rVV10 predicts that VTe2 (R3m, #160) (on the lattice of TaTe2) has a calculated bandgap of 0.00 eV.
PBEsol gives K4CdP2 (R-3m, #166) (on the lattice of K4CdAs2) a calculated Eg^dir of 0.799 eV.
PBEsol gives Zr2Nb2Zn (I4/mmm, #139) an atomic volume of 18.6 A^3/atom.
PBEsol predicts that Cu2SnTe3 (Imm2, #44) (+3% biaxial strain in the (010) plane, other dimensions held) (remark: without LO-TO splitting) has a maximum zone-center phonon frequency (no LO-TO splitting) of 169 cm⁻¹.
PBEsol gives AgNi2InSb (P3m1, #156) a formation enthalpy of -0.14 eV per atom.
r2SCAN gives Si3Ge2Sn (I-4m2, #119) (at 2 GPa) a wavenumber of the lowest-lying optical phonon at the Brillouin zone centre (negative if imaginary) of 67.86 cm⁻¹, a direction-averaged lattice contribution to the thermal conductivity at 300 K of 30.42 W/mK, a κL perpendicular to c at 300 K of 35.70 W/mK and a directionally averaged lattice thermal conductivity at 300 K without isotope scattering of 33.98 W/mK.
MACE-MPA-0 (machine-learned potential) gives Co2CuAl5 (Pm) an incompressibility of 135 GPa.
r2SCAN predicts that Sr4TeSe3 (P4/mmm, #123) has a formation enthalpy of -2.27 eV per atom.
HSE06 gives SrRh2B2N (I4/mmm, #139) (at 10 GPa) an atomic volume of 11.8 A^3/atom.
HSE06 predicts that Ba2AuAs (Fm-3m, #225) (on the lattice of Ba2AuSb) (remark: without LO-TO splitting) has a maximum zone-center phonon frequency (no LO-TO splitting) of 78 cm⁻¹.
CAM-B3LYP+SOC gives Al4PAsSb2 (R3m, #160) (remark: without LO-TO splitting) a maximum zone-center phonon frequency (no LO-TO splitting) of 439 cm⁻¹.
LDA gives Mg3BN3 (P4/mmm, #123) a formation enthalpy of -1.05 eV per atom.
r2SCAN gives TiVB4 (P6/mmm, #191) (2 + 2 superlattice) a basal-plane ρe-ph at 300 K of 10.42 μΩ cm, a phonon-induced electrical resistivity in the c direction at 300 K of 14.28 μΩ cm, an electron-phonon coupling constant λ of 0.281 and an electron mean free path λ (300 K) of 11.40 nm.
LDA predicts that chalcopyrite MgSiP2 (I-42d, #122) has a calculated Eg^dir of 1.130 eV. As measured, it has a band gap of 2.03 eV (chalcopyrite, 298 K, pseudodirect, E perpendicular to c, photoconductivity).
DD-PBE0 gives FrAgCu2Se2 (C2/m, #12) (+1% biaxial strain in the (010) plane) a calculated Eg^dir of 3.131 eV.
r2SCAN0 predicts that Ga4Al3NP6 (R3m) has an atomic volume of 18.7 A^3/atom.